Relaxed structures from a DFT study of a free-standing (010) film of 10 cation layers cut from β (C2/m) Ga2O3; indexed on a 12.2 × 3.0 × 5.8 Å cell, with 4 H2O taken up on each face per 69 Å² cell

They can include metastable forms, forms that only their symmetry keeps from distorting, and reference structures, such as a clean host or a free molecule. Many lattices were held, and may come from another functional. Learned potentials proposed many of the starting structures, and made any amorphous part.

A film (40 Ga, 16 H and 68 O atoms), relaxed in r2SCAN+rVV10:
124
Lattice="5.8131 0 0 2.8975 11.8942 0 0 0 31.9" pbc="T T F"
H 4.768 7.435 6.997
H 3.549 11.751 7.041
H 6.416 11.836 7.125
O 4.404 0.029 7.513
H 4.751 3.546 7.467
O 4.378 11.879 7.527
O 4.298 4.332 7.784
O 4.351 7.746 7.806
H 0.693 1.568 8.373
H 3.326 6.439 8.446
H 8.016 10.188 8.378
H 5.35 5.466 8.468
Ga 4.292 1.039 9.021
Ga 4.395 10.811 9.006
O 5.947 1.968 9.076
O 5.888 5.964 9.15
O 2.749 9.904 9.138
O 2.848 2.164 9.198
O 2.828 5.947 9.153
O 5.876 9.748 9.211
Ga 3.205 4.03 9.263
Ga 5.508 7.882 9.263
O 4.31 0.045 10.588
Ga 1.458 1.902 10.595
O 1.667 3.922 10.637
Ga 7.241 10.004 10.62
O 4.402 11.858 10.555
Ga 5.908 4.898 10.675
Ga 2.797 7.018 10.673
O 7.032 7.979 10.654
O 4.321 4 10.781
O 4.385 7.912 10.77
Ga 4.396 1.085 12.108
O 6.015 1.96 12.099
O 2.694 9.948 12.112
Ga 4.309 10.835 12.09
O 2.803 2.071 12.17
Ga 3.027 4.062 12.229
O 5.869 5.925 12.205
O 2.834 5.984 12.199
Ga 5.674 7.846 12.23
O 5.897 9.84 12.177
O 4.319 0.062 13.647
O 4.386 11.854 13.632
Ga 1.378 1.892 13.652
O 1.599 3.891 13.692
O 4.22 3.986 13.741
Ga 5.825 4.876 13.721
Ga 2.876 7.031 13.717
O 4.483 7.919 13.741
O 7.104 8.019 13.695
Ga 7.326 10.023 13.658
Ga 4.358 1.09 15.175
O 5.968 1.977 15.167
O 2.765 2.066 15.201
Ga 2.992 4.065 15.243
O 5.855 5.91 15.243
O 2.851 5.996 15.239
Ga 5.715 7.841 15.241
O 5.939 9.845 15.199
O 2.738 9.936 15.167
Ga 4.346 10.823 15.155
O 4.308 0.05 16.699
Ga 1.359 1.9 16.689
O 1.588 3.898 16.733
O 7.121 8.009 16.731
Ga 7.345 10.01 16.686
O 4.396 11.862 16.678
O 4.197 3.991 16.765
Ga 5.808 4.874 16.771
Ga 2.902 7.032 16.765
O 4.513 7.916 16.764
Ga 4.335 1.083 18.225
O 5.94 1.975 18.188
O 2.753 2.076 18.237
O 5.954 9.833 18.233
O 2.764 9.929 18.181
Ga 4.368 10.818 18.189
Ga 2.979 4.076 18.281
O 5.852 5.897 18.302
O 2.863 6.006 18.294
Ga 5.736 7.828 18.28
O 4.29 0.026 19.737
Ga 1.325 1.904 19.695
Ga 7.38 9.999 19.688
O 4.419 11.879 19.695
O 1.548 3.887 19.765
O 4.159 4.002 19.831
Ga 2.939 7.026 19.839
O 4.559 7.899 19.82
O 7.16 8.017 19.768
Ga 5.775 4.887 19.851
O 2.869 9.963 21.129
O 5.854 1.931 21.157
Ga 4.459 10.857 21.214
Ga 4.27 1.032 21.283
O 2.707 2.021 21.286
Ga 2.906 4.045 21.333
O 6.021 9.873 21.289
O 5.833 5.921 21.388
O 2.831 5.979 21.355
Ga 5.788 7.851 21.352
Ga 7.59 9.947 22.643
O 1.582 0.027 22.739
Ga 1.173 1.933 22.662
O 1.511 3.787 22.706
O 4.389 7.922 22.74
O 7.154 8.113 22.75
O 4.209 3.974 22.848
O 7.235 11.848 22.822
Ga 5.865 4.888 22.937
Ga 2.778 6.971 22.927
H 4.322 8.705 23.319
H 4.876 0.459 23.501
H 4.026 11.432 23.466
H 3.671 4.392 23.564
O 3.115 9.995 23.989
O 5.932 1.594 24.16
O 2.998 5.933 24.396
H 5.547 2.374 24.57
O 6.034 5.619 24.576
H 2.121 5.782 24.793
H 5.206 6.028 24.861
H 2.822 9.945 24.903
